Calculated properties

Within RPBE, P-doped Σ13 (320)[001] symmetric tilt grain boundary in fcc Cu (one solute atom per 0.69 nm²) (remark: only its sign in r2SCAN was checked against measurements) is found to have a Rice-Wang ΔW$_{sep}$ per solute, no solute migration to a better surface site after cleavage (< 0 embrittling) of -0.40 eV.
Within RPBE on r²SCAN geometries, Cd on Al's site in NiAl (space group Pm-3m) (remark: not checked against measurements) is found to have a solution energy of Cd relative to bulk Cd and bulk Al of 1.77 eV.